| crystal | system | method | remark | quadrupole coupling C_Q of ¹⁷O [MHz] |
|---|---|---|---|---|
| InGaZnO4 in the amorphous phase | O atom (bonded to 1 In, 1 Ga and 1 Zn; 3.69 Å from the defect) at an O vacancy holding two H (charge +2; as one H on metal and a hydroxyl; the missing O was bonded to 3 In and 1 Zn; nearest metals Zn at 1.7 Å, In at 2.2 Å, In at 2.3 Å, In at 2.5 Å and Zn at 3.0 Å) | LAK on r²SCAN geometries | such values missed their lab check; a learned potential made the glass | 5.19 |